First-principles data

Task: estimate the r2SCAN result for Ag5TeO5 in C2/m.
Answer: resistivity × MFP, worst axis 510 ×10⁻¹⁶ Ω m²

Q: What does r2SCAN give for Hf4SnAsN2 in P-6m2, hexagonal?
A: The resistivity × MFP, worst axis is 43.3 ×10⁻¹⁶ Ω m².

Task: estimate the r2SCAN result for LiCu2P2 in I4/mmm, tetragonal.
Answer: resistivity × MFP, worst axis 17.5 ×10⁻¹⁶ Ω m²

Q: What does r2SCAN+rVV10 give for GaGeSb in P-3m1, trigonal?
A: The resistivity × MFP, worst axis is 301 ×10⁻¹⁶ Ω m².

Q: What does r2SCAN give for ordered Hf0.8Ti0.2Ru in P4/mmm, tetragonal?
A: The resistivity × MFP, worst axis is 25.8 ×10⁻¹⁶ Ω m².

Q: What does r2SCAN+rVV10 give for La5RuTe2 in Pbam, orthorhombic?
A: The resistivity × MFP, worst axis is 56.1 ×10⁻¹⁶ Ω m².

Task: estimate the r2SCAN result for FeNi3Rh in Cmcm, orthorhombic.
Answer: resistivity × MFP, worst axis 16.9 ×10⁻¹⁶ Ω m² and spin polarization P of the electric current 52 %

Q: What does r2SCAN+rVV10 give for La6Si2AsTe3 in C2/m?
A: The resistivity × MFP, worst axis is 51.4 ×10⁻¹⁶ Ω m².

Task: estimate the r2SCAN result for NdPt2Ge2 in I4/mmm, tetragonal.
Answer: resistivity × MFP, worst axis 13.7 ×10⁻¹⁶ Ω m²

Q: What does r2SCAN give for LaGa in P2_12_12_1, orthorhombic?
A: The resistivity × MFP, worst axis is 79.3 ×10⁻¹⁶ Ω m².

Q: What does r2SCAN give for Y4Mg5 in I4/mmm, tetragonal?
A: The resistivity × MFP, worst axis is 35.4 ×10⁻¹⁶ Ω m² and the spin polarization P of the electric current is 2 %.

Q: What does r2SCAN give for Ti6Co5Zn in Immm, orthorhombic?
A: The resistivity × MFP, worst axis is 16.5 ×10⁻¹⁶ Ω m² and the spin polarization P of the electric current is 46 %.

Task: estimate the r2SCAN+rVV10 result for ZrBi4 in I-42m, tetragonal.
Answer: resistivity × MFP, worst axis 22.1 ×10⁻¹⁶ Ω m²

Task: estimate the r2SCAN result for BaCa2LaPt in P4/mmm.
Answer: resistivity × MFP, worst axis 35.2 ×10⁻¹⁶ Ω m²

Task: estimate the r2SCAN+rVV10 result for CrTi2S6 in C2/m, monoclinic.
Answer: resistivity × MFP, worst axis 75.5 ×10⁻¹⁶ Ω m² and spin polarization P of the electric current -2 %

Q: What does r2SCAN give for HfZr2NbZn8 in R3m, rhombohedral?
A: The resistivity × MFP, worst axis is 47.9 ×10⁻¹⁶ Ω m².